{"compound": "CsIn(CO3)2", "space_group": "R-3", "method": "r2SCAN meta-GGA", "average Cs Bader charge [e]": 0.91, "average In Bader charge [e]": 2.11, "average C Bader charge [e]": 2.37, "average O Bader charge [e]": -1.30}
{"compound": "MoNa3O4F", "space_group": "Pnma", "method": "r2SCAN with spin–orbit coupling", "spin splitting of the valence band [meV]": 0.00, "k-linear spin-splitting coefficient of the valence band [eV Å]": 0.00, "conduction-band spin splitting [meV]": 0.00, "spin-splitting parameter α of the conduction band [eV Å]": 0.00}
{"compound": "Mn3CuO8", "space_group": "R-3m", "method": "HSE06 hybrid DFT", "computed smallest direct gap [eV]": 1.08}
{"compound": "OsICl6", "space_group": "C2/m", "method": "r2SCAN+rVV10", "magnitude of ms(Os) with SOC [Bohr magnetons]": 1.38}
{"compound": "Nb4Ba5LiO15", "space_group": "R-3m", "method": "r2SCAN meta-GGA", "N_5d(EF) of Ba in states/(eV·Ba atom)": 0.021, "N_4d(EF) of Nb in states/(eV·Nb atom)": 0.53, "N_2p(EF) of O in states/(eV·O atom)": 0.030}
{"compound": "In3RuY", "space_group": "Pm-3m", "method": "r2SCAN meta-GGA", "elastic stiffness constant C11 [GPa]": 135, "elastic stiffness constant C12 [GPa]": 81.2, "elastic stiffness constant C44 [GPa]": 68.4}
{"compound": "nickel(II) metaphosphate", "space_group": "C2/c", "method": "r2SCAN+U", "elastic stiffness constant C46 [GPa]": -4.9}
{"compound": "Au3IrMg4", "space_group": "P4/mmm", "method": "r2SCAN meta-GGA", "N_5d(EF) of Ir in states/(eV·Ir atom)": 0.27, "N_5d(EF) of Au in states/(eV·Au atom)": 0.044}